compound	system	functional	remark	result
amorphous Ta2O5 with 4.7 OH per nm²	reaction O-H* + RuCpEt(CO)2 → O-Ru(C5H5)(CO)2* + C2H6 (RuCpEt(CO)2 = dicarbonyl(cyclopentadienyl)(ethyl)ruthenium), 1.27 nm² cell, gas at 10 Pa	transition-state theory on r²SCAN+rVV10	this method missed its lab check on sticking probabilities; one patch of a glass that a learned potential made; the slab has a lower form	log10 of the net rate per site in s⁻¹ at 150 °C, for this reaction in the absence of competing ones -1.3; log10 of the net rate per site in s⁻¹ at 250 °C, for this reaction in the absence of competing ones -1.4; log10 of the net rate per site in s⁻¹ at 350 °C, for this reaction in the absence of competing ones -1.5; log10 of the net rate per site in s⁻¹ at 450 °C, for this reaction in the absence of competing ones -1.5
gaseous GaMe2(NEtMe)	name: (ethylmethylamido)dimethylgallium	ωB97M-V without VV10//ωB97X-D3(BJ)	-	permanent dipole moment 0.11 D
the gas-phase oxidative addition Ni(CO)3 + SiH2Cl2 → NiH(SiHCl2)(CO)3	-	CCSD(T)//ωB97X-D3(BJ)	the same calculation in ωB97M-V missed its lab check on transition metals' reaction enthalpies; the bond is only partly broken in the product	ΔH_r(T = 298 K) -48.3 kJ/mol
reaction of HF with Si(GeH3)(OSiH3)3 in water to give SiF(OSiH3)3 and GeH4	in pure water, 1 M undissociated molecules, continuum solvation only	ωB97M-V/SMD//B3LYP-D4	checked against only a few measurements; the continuum hydrates HF too weakly	free-energy change ΔG from reactants to products at 25 °C -142.6 kJ/mol; electronic reaction energy -134.5 kJ/mol